Simulation summary

DFT (r2SCAN) run on cubic Ni₃Ga₇ intermetallic in Im-3m, (211)-oriented surface, no spin finished: work function Φ = 4.4 eV
r2SCAN+rVV10 run on monoclinic Nb2 S1 Te2(10-1) in P2₁/m finished: work function Φ = 4.8 eV
DFT (r2SCAN) run on θ-dinickel silicide(10-12), no spin finished: work function Φ = 5.0 eV; vs measured: Ni2Si (Pnma): work function 4.79 eV (polycrystal)
DFT (r2SCAN) run on rhombohedral P1 Sb1 Th2(10-14) in R-3m finished: work function Φ = 3.1 eV
r2SCAN+rVV10 run on hexagonal BaCu₂Al₃ intermetallic in P6/mmm, (11-21)-oriented surface finished: work function Φ = 3.3 eV
DFT (r2SCAN) run on orthorhombic Fe₇Ni₅ intermetallic in Cmmm, (061)-oriented surface finished: work function Φ = 4.9 eV
DFT (r2SCAN) run on rhombohedral Ti₂NbMo₂ intermetallic in R-3m, (0001)-oriented surface finished: work function Φ = 3.7 eV
DFT (r2SCAN) run on trigonal Mg₇Ag₂ intermetallic in P-3m1, (10-13)-oriented surface finished: work function Φ = 4.0 eV
DFT (r2SCAN) run on V2TcOs in Fm-3m, (331) surface finished: work function Φ = 4.4 eV
DFT (r2SCAN) run on monoclinic hafnium nitride (Hf₄N₃) in C2/m, (31-1)-oriented surface finished: work function Φ = 2.8 eV
DFT (r2SCAN) run on monoclinic palladium gallium telluride (Pd₈Ga₂Te) in C2/m, (001)-oriented surface finished: work function Φ = 4.5 eV
DFT (r2SCAN) run on tetragonal TaVW intermetallic in P4/nmm, (110)-oriented surface finished: work function Φ = 4.8 eV